Formula; Symmetry; System; Functional; Remark; Surface energy [J/m²]
Zr5C2N3; I4/mmm; (110) face, 6.9-Å-thick slab; HSE06; doubtful: it includes the strain energy of another functional's geometry; 1.59
Cs4HgP2; R-3m; (11-20) surface, 15.3 Å film; SevenNet-l3i5 (machine-learned potential); -; 0.08
Hf2NbC3; I4/mmm; (001) face, 20.4-Å-thick slab; PBEsol; -; 1.91
Sr3RhIn3Sn2; P-62m; (10-10) face, 6.7-Å-thick slab; r2SCAN+SOC; doubtful: it includes the strain energy of another functional's geometry; 0.76
Fe2Pd8Sb; C2/m; (110) face, 7.6-Å-thick slab; PBEsol; -; 1.84
LaO2; Amm2; (010) face, 3.7-Å-thick slab; r2SCAN; -; 0.84
TaReSi; P-62m; (10-10) face, 11.8-Å-thick slab; r2SCAN+SOC; -; 2.61
YMnC2; P63/mmc; (11-20) face, 5.0-Å-thick slab; PBEsol; doubtful: the cells may differ in a second way, such as a distortion that only some of them made, so their differences needn't come from the stated change; 1.91
PoSe3; Im-3m; (001) face, 17.6-Å-thick slab; SCAN+rVV10; doubtful: it includes the strain energy of another functional's geometry; 0.44
Ba2GeO4 (dibarium germanate); I4/mmm; (001) face, 6.5-Å-thick slab; r2SCAN; -; 0.38
Bi3AsS3; P21/m; (010) face, 4.1-Å-thick slab; r2SCAN; -; 0.23
YAsO; Imm2; (100) surface, 3.9 Å film; SevenNet-l3i5 (machine-learned potential); doubtful; 0.67
VSn2; P6222; (0001) face, 7.3-Å-thick slab; MACE-MPA-0 (machine-learned potential); -; 0.59
La2YNi; Pnma; (110) face, 8.6-Å-thick slab; PBEsol; -; 1.01
CoNi3Cu2; Pmn21; (100) face, 3.7-Å-thick slab; PET-OMat-S (machine-learned potential); -; 2.16
In3P2As; Cc; (010) face, 6.3-Å-thick slab; MACE-MPA-0 (machine-learned potential); -; 0.52